According to r2SCAN+rVV10, the (203) surface of Pd2Pt (Pnma) has a workfunction of 5.45 eV. According to r2SCAN, the (111) surface of ScSnTe (P4/nmm) has a workfunction of 4.15 eV.